First-principles data

rVV10 predicts that C6H4BrNO (P2_1/c) (under 6 GPa pressure) (remark: doubtful) has a hole mass (harmonic mean over directions) of 7.587 m_e.